Task: estimate the DFT-r2SCAN result for VRu2Zn (Fm-3m).
Answer: real part of the dielectric function at 633 nm 22 and imaginary permittivity ε″ at 633 nm 56

Q: What does DFT-r2SCAN give for Hf<sub>3</sub>As (No. 15)?
A: The real part of the dielectric function at 633 nm is 1.9 and the imaginary permittivity ε″ at 633 nm is 20.

Q: What does DFT-r2SCAN give for Ti6ZnTe2 (P-62m)?
A: The real part of the dielectric function at 633 nm is -0.12 and the imaginary permittivity ε″ at 633 nm is 22.

Task: estimate the DFT-r2SCAN result for Hf<sub>2</sub>Se<sub>3</sub> (No. 15).
Answer: real part of the dielectric function at 633 nm -1.3 and imaginary permittivity ε″ at 633 nm 4.2

Task: estimate the DFT-r2SCAN result for BaInAl (No. 12).
Answer: real part of the dielectric function at 633 nm 4.5 and imaginary permittivity ε″ at 633 nm 29

Q: What does r²SCAN+rVV10 give for Y5Se7 (C2/m)?
A: The real part of the dielectric function at 633 nm is 5.7 and the imaginary permittivity ε″ at 633 nm is 0.83.

Task: estimate the DFT-r2SCAN result for CaLaMgGa (No. 216).
Answer: real part of the dielectric function at 633 nm -0.33 and imaginary permittivity ε″ at 633 nm 30

Q: What does DFT-r2SCAN give for Sc2Ru3Ir (P63/mmc)?
A: The real part of the dielectric function at 633 nm is -7.8 and the imaginary permittivity ε″ at 633 nm is 39.